HSE06 on r²SCAN+rVV10 geometries run on perovskite-type SrTiO3 with 1 Ti atom and 2 O atoms removed from a cell of 4 formula units, energetically preferred among sampled configurations, mechanically free (remark: not checked against measurements) finished: energy relative to 0.75 perovskite SrTiO3 + 0.25 rock-salt SrO = 533.6 meV per formula unit